{"formula": "SrAl2", "sg": "Fd-3m", "case": "on the lattice of BaAl2", "xc": "r2SCAN+SOC", "density of states within about 0.2 eV of the Fermi energy [states/eV per atom]": 0.484}
{"formula": "CSiTaW", "sg": "R3m, rhombohedral", "xc": "LDA", "density of states within about 0.2 eV of the Fermi energy [states/eV per atom]": 0.731, "average Fermi velocity [10⁵ m/s]": 4.117}
{"formula": "AsClLi₂", "sg": "P6̄m2, hexagonal", "xc": "PBEsol", "density of states within about 0.2 eV of the Fermi energy [states/eV per atom]": 0.094}
{"formula": "Mn₂Se₃", "sg": "R3̄, rhombohedral", "xc": "revTPSS", "density of states within about 0.2 eV of the Fermi energy [states/eV per atom]": 0.596, "maximum spin magnetic moment on a single atom [μB]": 2.858}
{"formula": "SrCuSb", "sg": "P63/mmc", "case": "+1% biaxial strain in the (0001) plane", "xc": "PBEsol", "density of states within about 0.2 eV of the Fermi energy [states/eV per atom]": 0.060, "strain energy [meV atom⁻¹]": 1.988}
{"formula": "RhGe", "sg": "Pm-3m", "xc": "PBE", "density of states within about 0.2 eV of the Fermi energy [states/eV per atom]": 1.194, "average Fermi velocity [10⁵ m/s]": 3.351}
{"formula": "Bi₂Ga₂InP", "sg": "I4̄m2, tetragonal", "xc": "LDA", "density of states within about 0.2 eV of the Fermi energy [states/eV per atom]": 0.167}
{"formula": "Au", "sg": "Im-3m", "xc": "PBE", "density of states within about 0.2 eV of the Fermi energy [states/eV per atom]": 0.292, "average Fermi velocity [10⁵ m/s]": 13.74, "elastic constant C11 [GPa]": 130.6, "elastic constant C12 [GPa]": 139.8, "elastic constant C44 [GPa]": 53.98}